TASK predicts that interstitial H near the a-HfO2/a-SiO2 interface (0.5 Å into the amorphous SiO2 from interface 2, bonded to 1 O at charge +1, bonded to 1 Si at charge -1) (remark: one site in one model; the same calculation in HSE06 missed its lab check) has a (+1/-1) charge transition level above the a-HfO2 VBM of 3.63 eV.

r2SCAN meta-GGA gives O vacancy near the amorphous HfO2/amorphous Al2O3 interface (0.5 Å into the amorphous Al2O3 from interface 2, at a site bonded to 2 Al + 1 Hf) (remark: one site in one model; a nearby site is lower; a lower state of another sort isn't counted; not converged with the cell's size; a lower structure may be missing; the same calculation in HSE06 missed its lab check) a (+2/0) charge transition level above the a-HfO2 VBM of 2.18 eV.